Calculated properties

According to r2SCAN+rVV10, an N atom (bonded to 3 F, and to Hf of the surface) of intact adsorbed NF3 on fluorinated monoclinic HfO2(001), with 7.6 bridging F per nm² (coverage 0.95 per nm²) (remark: one of several forms of this termination; the surface is metastable, as it has a lower form; at best metastable, as a reacted form is lower) has a minimum bond distance r_min(N–F) of 1.36 angstrom, a longest N–F bond length of 1.38 angstrom, an interatomic distance of the N-Hf bond (adsorbate to substrate) of 2.63 angstrom and a perpendicular height above the outermost heavy atom of the adsorbate-free substrate of 1.3 angstrom.